Computed values

compound & space group & system & method & remark & result \\
\hline
pristine (110) face of NiAl & - & ordered monolayer of the phosphonic acid C12H27O3P (R-PO(OH)2 → RPO3* + H2, R = dodecyl) & rev-vdW-DF2 & this kind of calculation missed its lab check; at one density or more, the molecules pull a cation off the surface, and may etch it & molecular surface concentration (3.46 or 4.33, whichever has the lower energy per molecule) 3.46 molecules/nm² \\
one Pb atom on a free-standing octahedral (1T) PtSe$_2$ monolayer missing one Se atom from its upper face & - & - & RPBE on r2SCAN+rVV10 geometries & the same calculation in r2SCAN+rVV10 missed its lab check; may not be converged & E$_{ads}$ at the most favorable site, referenced to the isolated atom, positive for binding 2.76 eV; penetration transition-state energy vs. free atom -0.23 eV; ΔE$_{min}$ (ref. adatom on pristine sheet) -1.75 eV; saddle-point energy for permeation through the sheet, relative to an adatom on the pristine sheet 0.77 eV \\
an O vacancy near the interface of orthorhombic HfO2(100) on amorphous SiO2 & - & 1.8 Å into the orthorhombic HfO2 from interface 1, at a site bonded to 3 Hf & HSE & one site in one model; the defect moves or rebonds away from this site; this method missed its lab check; includes rebonding & configuration coordinate displacement ΔQ for the +2/0 transition 17.0 amu^½ Å \\
gallium nitride GaN & - & Be replacing Ga, charge 0, spin 1/2, about C3v symmetry, nucleus: Ga with 4 N at 1.95 to 1.97 Å, 5.13 Å from the atom with the most spin, mean of 3 alike & DD-PBE0 on HSE06 geometries & - & C$_Q$(⁶⁹Ga) 3.20 MHz; net spin within the atom's Voronoi cell 0.002 electrons \\
intermetallic Ni$_2$Al$_3$ & P$\bar{3}$m1 & F at a vacancy trap on the Ni sublattice, F adjacent to 2 Al, relative to the defect-free crystal and gas-phase F$_2$, pure Ni as reservoir for the removed Ni & r2SCAN+rVV10 on rescaled r2SCAN geometries & not checked against measurements & solution energy without ZPE correction -1.58 eV; energy of dissolution (r2SCAN ZPVE included) -1.56 eV \\
polar orthorhombic (Pca21) HfO$_2$ with Sc on 12.5% of the cation sites and W on 6.25% of the cation sites & - & stress-free, Hf$_{26}$Sc$_4$W$_2$O$_{64}$ SQS supercell, one configuration & GGA-PBEsol & not checked against measurements & cell length a 5.227 Å; b lattice parameter 5.002 Å; cell parameter c 5.033 Å \\
In-Ga-Zn oxide (amorphous, 2:1:1 metal atomic ratio) & - & O atom (bonded to 1 In, 1 Ga and 2 Zn at 1.83 to 2.26 Å), pristine, quenched model 8 & r²SCAN & such values missed their lab check; a learned potential made the glass & NQCC C_Q for ¹⁷O 3.43 MHz; EFG asymmetry parameter η 0.57 \\
SiO$_2$ on the polar planes of SiC (4H polytype) & - & Si dangling bond (backed by three C) with N in place of the Si (charge +1; spin moment 1 μB; 1.2 Å into the 4H-SiC from the interface at the Si face (0001) of 4H-SiC; nearest its centre are N at 0.0 Å, C at 1.5 Å and C at 1.5 Å) in a stack & PBEsol on HSE06 geometries & atoms' shifts narrowly missed their lab check; one small model of the interface & defect-induced initial-state C 1s binding-energy shift for one atom 1.5 Å from the defect center (3rd highest value among 3 site types at that distance) 2.20 eV; defect-induced C 1s core-level binding energy shift (initial-state approximation, single atom at 1.5 Å from the defect centre, 2nd highest in value of 3 groups there) 2.34 eV; defect-induced initial-state C 1s binding-energy shift for one atom 1.5 Å from the defect center (highest value among 3 site types at that distance) 2.43 eV; initial-state contribution to the defect-induced Si 2p binding-energy shift of an atom 2.7 Å from the defect's center 0.50 eV; defect-induced initial-state Si 2p binding-energy shift averaged over 2 atoms 2.8 Å from the defect center 0.59 eV; initial-state contribution to the defect-induced Si 2p binding-energy shift of an atom 2.9 Å from the defect's center 0.53 eV \\
diffusion of the pair of substitutional Ge and a vacancy on Si sites along the (114)[1-10] symmetric tilt grain boundary in C11b WSi2 & - & - & GGA-PBEsol & not checked against measurements; may be too low, as the bulk's cell is small & migration barrier in the easiest direction minus the bulk's, plus the segregation energy -1.40 eV \\
zinc oxide ZnO & - & Li replacing Zn complexed with S replacing O, charge 0, spin 1/2, about Cs symmetry, nucleus: Zn with 3 O at 1.94 to 1.95 Å and 1 S at 2.28 Å, 2.28 Å from the atom with the most spin, mean of 2 alike & r2SCAN on HSE06 geometries & this charge is never the stable one & quadrupole coupling constant of ⁶⁷Zn 13.8 MHz; net spin within the atom's Voronoi cell 0.013 electrons \\
Si2Cl6 adsorbed on Si-terminated CoSi2(111) precovered with 2.7 Me-amd per nm² & - & 1.49 nm² cell, Me-amd: N,N'-dimethylacetamidinate & r2SCAN+rVV10//rev-vdW-DF2 & the same calculation in rev-vdW-DF2 missed its lab check on clean surfaces; the layer has a lower arrangement that the search missed; the clean surface's cell may differ in width & weakening of adsorption relative to the clean surface (positive if weaker) -0.11 eV \\
BN & F-43m & interstitial B, net spin 0 μB at charge +1 and 1 μB at charge 0, in a metastable form at charge 0 & HISS & other motions may carry the capture; such barriers missed their lab check, and real ones can be far lower & Marcus-theory energy barrier to electron capture, initial charge +1 0.24 eV \\
α-AlF3(01-12) at its fivefold site & - & reaction Al(CH3COO)2* + F* → Al vacancy + AlF(CH3COO)2(g) at a top Al atom (originally bonded to 5 F), 1.92 nm² cell & rev-vdW-DF2//r2SCAN+rVV10 & not checked against measurements; a state may be metastable & desorption energy of the etching product 5.42 eV \\
monoclinic HfO$_2$ & - & C replacing O complexed with Lu replacing Hf, charge +2, spin 1/2, on the O site with 3 Hf at a mean 2.08 Å, about C1 symmetry, nucleus: Hf with 6 O at 2.03 to 2.28 Å and 1 C at 2.50 Å, 2.5 Å from the atom with the most spin & HSE & - & net spin within the atom's Voronoi cell 0.052 electrons; s-projected spin magnetization within the atom's PAW sphere 0.002 electrons; l = 1 component of the spin population in the atom's PAW sphere 0.004 electrons; atomic d spin population ρ$_d$ (PAW sphere) 0.038 electrons \\
tetragonal SrTiO3 & I4/mcm & Pd on Ti's site, net spin 0 μB at charge 0 and 1 μB at charge -1 & r²SCAN & depends on the cell's size; may include a distortion of the host itself; such energies were too low in their lab check & vertical photoionization energy for electron emission from charge state -1 1.55 eV; vertical photoluminescence energy for hole capture at charge -1 0.76 eV \\
initially bare NbN(100) after substitution of 5.2 N per nm², each by 3 F & - & removal of one surface atom as NbF2(g), periodic surface cell, 0.78 nm² in area & rev-vdW-DF2//r2SCAN+rVV10 & not checked against measurements; a rebuilt layer, which a real surface needn't reach; an upper bound; the slab may be too thin & lowest removal energy found among the sites, with any ligands supplied by the surface 5.21 eV \\
amorphous GaZnO_x (Ga/Zn = 1/1) & - & O atom (bonded to 1 Ga and 2 Zn; 2.69 Å from the defect) at an O vacancy with one H 4.0 Å away (charge -1; as H on metal; the missing O was bonded to 2 Ga and 2 Zn; the metals nearest to the vacant site are Ga at 1.3 Å, Zn at 1.8 Å, Zn at 2.1 Å, Zn at 3.2 Å and Zn at 3.4 Å) & HSE06 on r2SCAN geometries & such values missed their lab check; a learned potential made the glass; metals trap two of the electrons & NQCC C_Q for ¹⁷O 4.93 MHz \\
amorphous SiO$_2$ with fluorine, reconstructed & - & one impact of a neutral 5 eV O atom, θ = 0° from the surface normal, impact parameter b = 0.56 Å (F, depth 1.4 Å) and 0.92 Å (Si, depth 2.3 Å), T$_{slab}$ = 0 K, depth = 0 at the topmost host atom, negative above & r2SCAN molecular dynamics & one trajectory, not a mean; a learned potential made the glass & projectile depth at 1.2 fs -1.40 Å; projectile depth at 9.3 fs -0.78 Å; projectile depth at 17.8 fs -0.15 Å; projectile depth at 32.7 fs 0.53 Å; projectile depth at 47.7 fs 1.14 Å; projectile depth at 64 fs 1.38 Å \\
amorphous InGaO_x (In/Ga = 1/5) & - & O atom (bonded to 3 Ga at 1.84 to 2.15 Å), pristine, quenched model 8 & HSE06 on r2SCAN geometries & such values missed their lab check; a learned potential made the glass & NQCC C_Q for ¹⁷O 5.22 MHz \\
the sublimation Mg2(C10H18N2P)4(s) → Mg2(C10H18N2P)4(g) (C10H18N2P has SMILES CC(C)(C)c1n[n-]c(C(C)(C)C)p1) & - & molecular crystal, space group P21/c, 2 formula units per primitive cell, an ordered model of a disordered crystal & r2SCAN-D4//rev-vdW-DF2 & the same calculation in rev-vdW-DF2 missed its lab check on differences between like compounds & static energy of sublimation ΔE$_{sub}$, phonons and molecular vibrations excluded 192.1 kJ/mol; estimated sublimation enthalpy ΔH$_{sub}$ at 298 K (static ΔE$_{sub}$ − 2RT) 187.2 kJ/mol; D4 vdW part of the vibrationless sublimation energy 139.7 kJ/mol \\
Si(100)-(2×1), with one NH2 and one H on each dimer, and every NH2 on the same side of the row & - & band of the Si-N stretch of NH2 bonded to Si (2 modes per cell) at the reacting site after the step N-H* + SiMe3(NMe2) → N-SiMe3* + HNMe2, 1.2 nm² cell & rev-vdW-DF2 & not checked against measurements; the product may have lower forms & infrared band strength per cell for out-of-plane polarisation 14 km/mol \\
amorphous InZnO_x (In/Zn = 1/2) & - & O atom (bonded to 1 In and 3 Zn; 2.99 Å from the defect) at an O vacancy (charge +2; the missing O was bonded to 2 In and 2 Zn; nearest metals Zn at 2.2 Å, In at 2.5 Å, Zn at 2.6 Å, In at 2.6 Å and Zn at 3.3 Å) & HSE06 on r2SCAN geometries & such values missed their lab check; a learned potential made the glass & NQCC C_Q for ¹⁷O 3.07 MHz \\
Br⁻ + TaCl$_3$Br⁺ ion-pair channel of gas-phase TaCl$_3$Br$_2$ under electron impact & - & - & CCSD(T)//ωB97X-D3(BJ) & not checked against measurements & thermochemical reaction threshold ΔE(0 K) 6.70 eV \\
In-Ga-Zn oxide (amorphous, 5:1:3 metal atomic ratio) & - & In atom (bonded to 6 O; 3.49 Å from the defect) at an O vacancy holding one H (charge +1; as H on metal; the missing O was bonded to 1 In, 1 Ga and 1 Zn; nearest metals Ga at 1.7 Å, Zn at 1.8 Å, In at 2.3 Å, Zn at 3.4 Å and In at 3.5 Å) & r²SCAN & not checked against measurements; a learned potential made the glass; without the cell's charged background, about 0.2 eV higher per unit of positive charge; with the core hole its sign may differ & In 1s BE shift (initial state only) vs. mean In BE of the defect-free film -0.49 eV; initial-state In 1s core-level shift (CLS) from the same atom's binding energy in the pristine structure -0.02 eV \\